Simulation summary

At the PW91 level, HfN [F-43m] shows an electronic density of states near the Fermi level (within about 0.2 eV) of 0.329 states/eV per atom and an average electron speed at the Fermi level of 7.295 10⁵ m/s.